When ReTi15La16Ge16 in I-42m, no. 121 is calculated with r2SCAN, the volume per atom is 24 A^3/atom. We ran r2SCAN+rVV10 on Cd2SnSe4 in I-4 and found that its volume per atom is 28 A^3/atom. When Ti6GaC5Sb in P-3m1 is calculated with r2SCAN, the volume per atom is 13 A^3/atom. We ran r2SCAN+rVV10 on BiW5Ta11 in P4/nmm, no. 129 and found that its volume per atom is 18 A^3/atom. We ran r2SCAN on GaZn3Ni2 in P-3m1, no. 164 and found that its volume per atom is 12 A^3/atom. When Hg2ZnTeSe2 in I-4m2 is calculated with r2SCAN+rVV10, the volume per atom is 28 A^3/atom. We ran r2SCAN on Cr2GeO6 in Pmn21 and found that its volume per atom is 9 A^3/atom. We ran r2SCAN+rVV10 on CuLiSiS3 in Cc, no. 9 and found that its volume per atom is 18 A^3/atom.